Computed values

According to LAK on r2SCAN geometries, an O atom (bonded to 2 In and 2 Zn at 1.97 to 2.40 Å) in a-In-Zn-O (cation ratio In:Zn = 1:1) (pristine structure from quench run 2) (remark: such values missed their lab check; a learned potential made the glass) has a quadrupole coupling C_Q of ¹⁷O of 3.53 MHz. According to LAK on r2SCAN geometries, an O atom (bonded to 2 In and 1 Ga; 2.81 Å from the defect) at interstitial H (charge +1; as a hydroxyl; nearest metals Ga at 2.4 Å, Ga at 2.5 Å, In at 2.5 Å, In at 2.6 Å and Ga at 3.1 Å) in a-In-Ga-O (cation ratio In:Ga = 1:1) (remark: such values missed their lab check; a learned potential made the glass) has a quadrupole coupling C_Q of ¹⁷O of 4.27 MHz. According to LAK on r2SCAN geometries, an O atom (bonded to 4 Zn; 3.76 Å from the defect) at interstitial H (charge -1; as a hydroxyl; nearest metals Zn at 2.2 Å, Zn at 2.3 Å, Zn at 2.4 Å, Zn at 2.6 Å and In at 2.8 Å) in amorphous In-Zn oxide (In:Zn = 1:3) (remark: such values missed their lab check; a learned potential made the glass; it may ionize in a larger cell; metals trap two of the electrons, and in HSE06 such forms are almost never as stable as charge +1) has a quadrupole coupling C_Q of ¹⁷O of 2.20 MHz. At the LAK on r2SCAN geometries level, an O atom (neighbours Ga at 1.85 Å (which has 5 O), Ga at 1.89 Å (5 O), Zn at 1.92 Å (5 O); 3.03 Å from the defect) at an O vacancy holding two H (charge 0; as two H on metals; the missing O was bonded to 1 Ga and 2 Zn; nearest metals Zn at 1.5 Å, Zn at 2.7 Å, Zn at 2.8 Å, Zn at 3.5 Å and Ga at 3.5 Å) in amorphous InGaZnO$_{4}$ (remark: such values missed their lab check; a learned potential made the glass; the structure isn't a minimum in HSE06; includes a lasting rearrangement of the glass) shows a quadrupole coupling C_Q of ¹⁷O of 4.93 MHz and a field-gradient asymmetry η of 0.26. According to HSE06 on r2SCAN geometries, an O atom (bonded to 3 In and 1 Ga; 3.89 Å from the defect) at interstitial H (charge -1; as a hydroxyl; nearest metals Zn at 2.3 Å, In at 2.5 Å, In at 2.6 Å, In at 2.6 Å and In at 2.8 Å) in a-InGaZnO (In:Ga:Zn = 4:1:1) (remark: such values missed their lab check; a learned potential made the glass; it may ionize in a larger cell; metals trap two of the electrons, and in HSE06 such forms are almost never as stable as charge +1) has a quadrupole coupling C_Q of ¹⁷O of 3.23 MHz. At the LAK on r2SCAN geometries level, an O atom (bonded to 2 In and 2 Zn; 3.19 Å from the defect) at an O vacancy holding two H (charge 0; as two H on metals; the missing O was bonded to 3 In; nearest metals In at 2.0 Å, In at 2.3 Å, In at 2.8 Å, Zn at 3.5 Å and Zn at 3.6 Å) in amorphous In-Zn oxide (In:Zn = 1:5) (remark: such values missed their lab check; a learned potential made the glass) shows a quadrupole coupling C_Q of ¹⁷O of 1.59 MHz. At the HSE06 on r2SCAN geometries level, an O atom (bonded to 1 In, 1 Ga and 1 Zn; 3.31 Å from the defect) at interstitial H (charge +1; as a hydroxyl; nearest metals Ga at 2.4 Å, Zn at 2.5 Å, Ga at 3.2 Å, In at 3.3 Å and In at 3.6 Å) in a-InGaZnO (In:Ga:Zn = 1:1:2) (remark: such values missed their lab check; a learned potential made the glass) shows a quadrupole coupling C_Q of ¹⁷O of 4.71 MHz. According to r2SCAN meta-GGA, an O atom (bonded to 1 Ga and 3 Zn at 1.87 to 2.25 Å) in a-InGaZnO (In:Ga:Zn = 1:3:6) (pristine structure from quench run 2) (remark: such values missed their lab check; a learned potential made the glass) has a quadrupole coupling C_Q of ¹⁷O of 3.44 MHz and a field-gradient asymmetry η of 0.55. According to r2SCAN meta-GGA, an O atom (bonded to 2 In and 1 Zn; 3.16 Å from the defect) at interstitial H (charge +1; as a hydroxyl; nearest metals In at 2.4 Å, In at 2.5 Å, In at 2.6 Å, Ga at 3.1 Å and In at 3.1 Å) in amorphous In-Ga-Zn oxide (In:Ga:Zn = 3:1:1) (remark: such values missed their lab check; a learned potential made the glass) has a quadrupole coupling C_Q of ¹⁷O of 4.23 MHz and a field-gradient asymmetry η of 0.54. At the r2SCAN meta-GGA level, an O atom (bonded to 3 In; 3.93 Å from the defect) at an O vacancy holding one H (charge -1; as H on metal; the missing O was bonded to 4 In; nearest metals In at 1.9 Å, In at 2.0 Å, In at 2.3 Å, In at 2.3 Å and Ga at 3.5 Å) in a-InGaZnO (In:Ga:Zn = 3:1:2) (remark: such values missed their lab check; a learned potential made the glass; metals trap two of the electrons, and in HSE06 such forms are almost never as stable as charge +1) shows a quadrupole coupling C_Q of ¹⁷O of 5.34 MHz and a field-gradient asymmetry η of 0.45. At the r2SCAN meta-GGA level, an O atom (bonded to 2 Ga and 1 Zn; 3.68 Å from the defect) at interstitial H (charge -1; as H on metal; nearest metals Ga at 1.6 Å, In at 2.5 Å, Zn at 3.3 Å, Zn at 3.3 Å and In at 3.3 Å) in a-InGaZnO (In:Ga:Zn = 2:2:1) (remark: such values missed their lab check; a learned potential made the glass; usually not the lowest form at this charge) shows a quadrupole coupling C_Q of ¹⁷O of 5.19 MHz and a field-gradient asymmetry η of 0.66. At the LAK on r2SCAN geometries level, an O atom (bonded to 3 Ga; 2.43 Å from the defect) at interstitial H (charge -1; as H on metal; nearest metals Zn at 1.6 Å, Ga at 1.8 Å, Ga at 2.7 Å, Ga at 3.4 Å and Ga at 3.4 Å) in a-InGaZnO (In:Ga:Zn = 1:4:1) (remark: such values missed their lab check; a learned potential made the glass; usually not the lowest form at this charge) shows a quadrupole coupling C_Q of ¹⁷O of 5.21 MHz. According to r2SCAN meta-GGA, an O atom (bonded to 2 In and 1 Zn; 3.95 Å from the defect) at an O vacancy holding one H (charge +1; as H on metal; the missing O was bonded to 1 In, 1 Ga and 2 Zn; nearest metals Ga at 1.7 Å, Zn at 2.1 Å, In at 2.5 Å, Zn at 2.8 Å and Zn at 3.5 Å) in a-InGaZnO (In:Ga:Zn = 4:2:3) (remark: such values missed their lab check; a learned potential made the glass) has a quadrupole coupling C_Q of ¹⁷O of 5.37 MHz and a field-gradient asymmetry η of 0.61. At the r2SCAN with semicore states level, an O atom (bonded to 3 Ga at 1.87 to 2.08 Å) in amorphous Ga$_{2}$O$_{3}$ (pristine structure from quench run 4) (remark: such values missed their lab check; a learned potential made the glass; the sign means little, as η is near 1) shows a quadrupole coupling C_Q of ¹⁷O of -4.40 MHz. According to r2SCAN with semicore states, an O atom (bonded to 2 In and 1 Ga at 1.80 to 2.22 Å) in a-InGaZnO (In:Ga:Zn = 10:1:1) (pristine structure from quench run 4) (remark: such values missed their lab check; a learned potential made the glass; the sign means little, as η is near 1) has a quadrupole coupling C_Q of ¹⁷O of 3.39 MHz. At the r2SCAN meta-GGA level, an O atom (bonded to 1 Ga and 2 Zn at 1.85 to 1.99 Å) in a-InGaZnO (In:Ga:Zn = 5:1:6) (pristine structure from quench run 2) (remark: such values missed their lab check; a learned potential made the glass; the sign means little, as η is near 1) shows a quadrupole coupling C_Q of ¹⁷O of 2.29 MHz and a field-gradient asymmetry η of 0.98.